[GGA-PBEsol] rhombohedral RaB2PbO6 [R-3], F(i)^0, cell size N_atoms = 30: net spin moment of the cell = 1 μB, largest spin moment on one atom = 0.078 μB
[GGA-PBEsol] tantalum tungsten rhenium sulfide TaWReS6, Cl(S) (next to 1 Re and 2 W) in a sheet, 1 of 30 replaced: net spin moment of the cell = 1 μB, largest spin moment on one atom = 0.524 μB
[r2SCAN+D4] CdZn5O6 [C222], N substituting for O (next to 1 Cd and 3 Zn), 1 in 12: net spin moment of the cell = 1 μB, largest spin moment on one atom = 0.542 μB
[r2SCAN+rVV10] Cu2NiSnO4 [P2/m], Zn substituting for Cu (site 1 of 2), 1 in 8 (remark: doubtful: the moment doesn't fit the electron count, so bands are partly filled on this k-mesh): net spin moment of the cell = 7.833 μB, largest spin moment on one atom = 1.655 μB
[OFR2] orthorhombic MgAg2GeS4 [Pmn21], Sb(Ge), 1 of 4 replaced: net spin moment of the cell = 1 μB, largest spin moment on one atom = 0.151 μB
[GGA-PBEsol] LiNbO3-type MgTiO3, Ga(Ti), 1 of 8 replaced: net spin moment of the cell = 1 μB, largest spin moment on one atom = 0.140 μB
[r2SCAN+D3(BJ)] GaBNP, Zn substituting for Ga in a sheet, 1 in 8 (remark: doubtful: the moment doesn't fit the electron count, so bands are partly filled on this k-mesh): net spin moment of the cell = 0.778 μB, largest spin moment on one atom = 0.126 μB
[SOGGA] KCuHfS3 [Cmcm], neutral Cu vacancy, 36-atom cell (remark: doubtful): net spin moment of the cell = 0.164 μB, largest spin moment on one atom = 0.017 μB